1. InGaZnO$_{4}$ (space group P2/m), lithium atom occupying a zinc lattice site complexed with a fluorine atom occupying an oxygen lattice site, Ga and Zn ordered in rows, charge +2, spin 1, on the O site with 3 In and 1 Zn at a mean 2.12 Å, about C1 symmetry, nucleus: O with 2 Ga at 1.86 to 2.11 Å and 2 Zn at 2.04 to 2.05 Å, 2.65 Å from the atom with the most spin: PBEsol on HSE06 geometries isotropic ¹⁷O hyperfine coupling a 0.13 MHz, axial ¹⁷O hyperfine coupling b (A∥ = a + 2b) -4.95 MHz, quadrupole coupling eQVzz/h of ¹⁷O -2.58 MHz, net spin on the atom (in its Voronoi cell) 0.062 electrons
2. amorphous oxide of Ga and Zn in the atomic ratio 1:2, Zn atom (neighbours O at 1.92, 1.97, 1.99 and 2.14 Å; nearest metal Ga at 3.00 Å; 4.4 Å from the defect) at an O vacancy (charge +1; the missing O was bonded to 4 Zn; nearest metals Zn at 1.7 Å, Zn at 1.7 Å, Zn at 2.2 Å, Zn at 3.2 Å and Zn at 3.3 Å): LAK on r²SCAN geometries (remark: a learned potential made the glass; the structure isn't a minimum in HSE06; this form is never the stable one in HSE06) net s spin on the atom (in its PAW sphere) 0.002 electrons, net p spin on the atom (in its PAW sphere) 0.003 electrons, net d spin on the atom (in its PAW sphere) 0.002 electrons
3. isolated system of one neutral rubidium atom and one neutral tantalum atom, sign convention: + for a positive Ta end, state: lowest found: scalar-relativistic r²SCAN dipole moment (1.4 Å apart) -0.64 D, dipole moment (1.5 Å apart) -0.96 D, dipole moment (1.6 Å apart) -1.40 D, dipole moment (1.8 Å apart) -2.57 D, dipole moment (2 Å apart) -4.18 D, dipole moment (2.2 Å apart) -6.16 D
4. gaseous (diethylamino)silane (SiH3(NEt2)), Si atom (bonded to 3 H and N), single molecule in vacuum: RPBE ΔSCF on r²SCAN+rVV10 geometries core-level Si 2p3/2 binding energy (from the vacuum level, calibrated to one measured line) 106.49 eV, core-level Si 2p3/2 binding-energy shift (relative to Si bonded to 4 H in gaseous SiH4) -0.61 eV
5. the product complex of the gas-phase protolysis Mo(CH2CHCH2)Cp(CO)2 + HI → MoCpI(CO)2 + CH3CHCH2, singlet: ωB97X-D3(BJ) H-C distance (bond that the reaction forms) 1.10 Å, H-C Mayer bond order (bond that the reaction forms) 0.96
6. reaction NbH(Cp)* → Nb(Cp)* + H* on Si-terminated NbSi2(10-12): RPBE//rev-vdW-DF2 (remark: this method puts whole depositions too far uphill) reaction energy (each species adsorbed separately) -0.10 eV
7. epsilon-Ti$_{2}$N, monocrystalline with (111) top facet, current flow along [10-1], zero surface specularity: r²SCAN + a Boltzmann size-effect model (remark: not checked against measurements; its bulk resistivity comes from a calculation that missed its lab check) square-wire resistivity at 295 K (5 nm wide) 66.8 μΩ cm, square-wire resistivity at 295 K (10 nm wide) 48.0 μΩ cm, square-wire resistivity at 295 K (20 nm wide) 38.9 μΩ cm
8. otherwise H-covered Si0.75Ge0.25(001)-2×1, strained to the lattice of Si (−1.0%), reaction Cl* + H* → HCl(g) (recombinative desorption) at the two atoms of one dimer (Si-Cl and Ge-H), 2.36 nm² cell: r²SCAN+rVV10 (remark: this method missed its lab check on barriers; no saddle was found; one random arrangement of the alloy) activation barrier 2.66 eV
9. FE Hf$_{0.5}$Zr$_{0.5}$O$_{2}$ (orthorhombic, Pca21, (001) orientation) contacted on both sides by TaN(001) electrodes shorted together, thickness: 8 cation planes, alloy: ordered, electrodes: TaN (B1) strained to the film, model: abrupt single-domain, P reference: cubic fluorite: RPBE on r²SCAN+rVV10 geometries (remark: the same calculation in r2SCAN+rVV10 missed its lab check; the electrode is strained by up to 6.9%; includes any change in the interface's bonding) change in the electron barrier on polarization switching (pointing away from the electrode minus toward it) 0.27 eV
10. Li atom dissolved interstitially in amorphous Si$_{4}$O$_{5}$N$_{2}$, defect charge 0, energetically preferred site of each cell, arithmetic mean over cells: r²SCAN+rVV10 on r²SCAN geometries (remark: not checked against measurements; a learned potential made the glass; charge or spin leaves the guest in some cells) solution energy (against bulk Li) -1.13 eV, solution energy (against a free Li atom) -2.75 eV
11. O at the asymmetric 35.4° grain boundary (1 -4 1)/(-11 -4 5) (Σ27) in fcc Cu, lowest arrangement found, 9.83 solute atoms per nm²: r²SCAN (remark: not checked against measurements; the solute changed the boundary's structure; a lower structure may exist) segregation energy from its most stable site in bulk Cu (negative if bound) (mean per solute atom) -1.34 eV
12. gaseous CHI3⁻, doublet, anion of: triiodomethane: ωB97X-D3(BJ) Hirshfeld charge on the C atom -0.21 e, Hirshfeld charge on the H atom 0.03 e, least positive Hirshfeld charge on one I atom -0.54 e, most positive Hirshfeld charge on one I atom -0.14 e, Hirshfeld spin population on the C atom 0.40, Hirshfeld spin population on the H atom 0.02
13. organosilicate glass (SiCOH) with one methyl group to each Si (modelled as Si22C22O33H66), one HCl molecule, at one cell's lowest site, centred 2.7 Å from the nearest atom of the undisturbed glass, closest contact H to O 1.80 Å: PBE0-D3(BJ) on r²SCAN+rVV10 geometries (remark: not checked against measurements; the glass is a bond-switching model) solution energy (from the free gas, negative if bound) -0.48 eV
14. gas-phase dissociative electron attachment e⁻ + Sb(OMe)2 → Sb(OMe) + OCH3⁻: B2GP-PLYP-D3(BJ)//ωB97X-D3(BJ) (remark: not checked against measurements) thermochemical threshold energy at 0 K 1.38 eV
15. V_O defect in amorphous In-Ga-Zn oxide, In/Ga/Zn = 2/1/2, site average, E$_{F}$ at the conduction-band edge, referenced to ½O$_{2}$: DD-PBE0 (remark: a learned potential made the glass; not checked against measurements) formation energy (charge +2) 3.59 eV
16. diamond-cubic Ge, ruthenium at a substitutional site, most favourable atomic arrangement for each defect charge: HSE06 relaxation volume (charge 0) -4.7 Å³, slope of the formation energy with tensile biaxial strain in the (001) plane (charge 0) 28 meV/%, slope of the formation energy with tensile strain under uniaxial stress along [110] (charge 0) 14 meV/%
17. InAl$_{7}$N$_{8}$ (space group Cm), carbon atom occupying a nitrogen lattice site, chemically ordered alloy, host site 2a with 4-fold Al coordination, d$_{avg}$ = 1.92 Å, μ_C = 0 eV and μ_N = -0.2 eV vs. the elements: r²SCAN with HSE06 band edges (remark: an unsure finite-size correction; not checked against measurements) formation energy with Fermi level at valence band top (charge +4) 3.32 eV
18. gas-phase reaction Si(allyl)Me3 → SiMe3 + allyl: ωB97M-V//PBE0-D3(BJ) (remark: not checked against measurements) bond dissociation enthalpy at 298 K 327.1 kJ/mol, Gibbs energy of reaction at 298 K and 1 bar 277 kJ/mol, Gibbs energy of reaction at 500 K and 1 bar 242 kJ/mol, Gibbs energy of reaction at 700 K and 1 bar 207 kJ/mol
19. clean Rh(111), Cl atom (bonded to Ta) of intact adsorbed TaCl5, coverage 1.01 × 10¹⁴ cm⁻²: PBEsol ΔSCF on r²SCAN+rVV10 geometries (remark: its lab check passed, but had no case like this; a charge-transfer final state, so the main line may lie higher) core-level Cl 2p3/2 binding energy (from the Fermi level, calibrated to one measured line) 197.82 eV
20. gas-phase dissociative ionization e⁻ + SiEt3 → SiEt2 + C2H5⁺ + 2 e⁻: ωB97M-V//ωB97X-D3(BJ) (remark: not checked against measurements) thermochemical threshold energy at 0 K 10.39 eV
21. Si(001) surface with a 2×1 surface unit cell and Cl termination, reaction GeH4(g) + Cl* → GeH3* + HCl(g) (exchange with a surface group; the two bonds swap partners) at a surface Ge atom next to Si, 2.36 nm² supercell: HSE06-D3(BJ)//r²SCAN+rVV10 (remark: not checked against measurements; includes a rearrangement after desorption) overall barrier (largest rise from any state to a later one, desorption included) 1.48 eV
22. the reaction CHCHCHCHCH* + O* → CHCHCHCHC* + OH* on Co(0001): r²SCAN+rVV10//rev-vdW-DF2 (remark: the same calculation in rev-vdW-DF2 missed its lab check) activation barrier from the separately adsorbed reactants 1.22 eV
23. α-cristobalite SiO2(101) with 4.9 single silanols per nm², band of the antisymmetric N-C stretch of CH3 bonded to N (mixed with the rock of CH3 bonded to N; skeletal bend at Si bonded to two C, N and O; one mode per cell) at the reacting site after the step O-H* + SiMe2(NMe2)2 → O-SiMe2(NMe2)* + HNMe2, 1.6 nm² cell: rev-vdW-DF2 (remark: such values missed their lab check in r2SCAN+rVV10; the product may have lower forms) harmonic wavenumber 1123 cm-1
24. elementary step SiC* -> C* + Si* on the Mo(321) surface: rev-vdW-DF2 C-Si distance in the transition state (breaking bond) 3.76 Å, magnitude of the transition state's imaginary frequency (rigid slab) 88 cm-1, net Bader charge on the adsorbate in the transition state -1.44 e, zero-point correction to the forward barrier -0.02 eV
25. amorphous HfO2 with 6.7 OH per nm², reaction MoCl5 → MoCl4* + Cl*, 1.19 nm² cell: r²SCAN+rVV10 (remark: one patch of a glass that a learned potential made; other bonds change too) length of the new Mo-O bond in the product 1.67 Å, length of the new Cl-Hf bond in the product 2.56 Å
26. In3AlAs4 (space group P-43m), interstitial Cr, an ordered alloy: DD-RSH-CAM (remark: a lower state may be missing; a further charge may be stable; this method missed its lab check) lowest stable charge 0.00 e
27. H/Si(001)-(2×1) with ε∥ = +1.5%, reaction C (second layer) + Si (top layer) → C (top layer) + Si (second layer) (direct exchange between the top two layers; the two bonded atoms swap places directly, with no adatom or vacancy to help), 2.44 nm² supercell: RPBE//r²SCAN+rVV10 (remark: not checked against measurements) reaction energy -0.57 eV
28. oxidation of the Si-Si bond in the silicon cluster model Si(SiH$_{3}$)(OH)$_{2}$-SiH$_{3}$ by aqueous H$_{2}$O$_{2}$/HF, multi-step oxidation pathway, 3 extra explicit waters, 1 mol L⁻¹ pre-associated etchant: ωB97M-V/C-PCM//B3LYP-D4 (remark: this method missed its lab check) Gibbs energy barrier at 25 °C (largest rise from the reactants or any minimum reached first) 93.6 kJ/mol, log10 of the Eyring rate per bond in s⁻¹ (25 °C, 1 mol/L of preassociated etchant) -3.6
29. initially unpassivated aluminum (110) surface with nitrogen adsorbed to an areal density of 17.8 atoms/nm², 0.90 nm² supercell: r²SCAN+rVV10 (remark: a rebuilt layer, which a real surface needn't reach) mean Bader charge (added N bonded to 4 Al, with at least one of those over 0.6 Å above it) -2.51 e, mean N-Al bond length (added N bonded to 4 Al, with at least one of those over 0.6 Å above it) 1.895 Å
30. diamond cubic Si (space group Fd-3m), interstitial Zr, net spin 2 μB at charge +2 and 3 μB at charge +1: HISS (remark: the spin is unsure; such values missed their lab check) emission width at 0 K (electron capture at charge +2) 0.11 eV, emission width at 0 K (hole capture at charge +1) 0.12 eV
31. GaSb (space group F-43m), ISF lying in the (111) plane, normal strain of +3% across the plane (positive = tensile), σ$_{⊥}$ held at the resulting value and its work included, one per 51 Å in a periodic cell: HSE06 on r²SCAN geometries (remark: not checked against measurements; a shift away from the gap comes only from the repetition) calculated band gap narrowing 0.009 eV, valence band edge relative to the perfect crystal's 0.018 eV, conduction band edge relative to the perfect crystal's 0.009 eV
32. dissociative ionization of gaseous Bi(SH)$_{3}$ to Bi(SH)$_{2}$⁺ + SH + 2e⁻ by electron impact: PBE0-D3(BJ)//ωB97X-D3(BJ) (remark: not checked against measurements) thermochemical threshold energy at 0 K 9.61 eV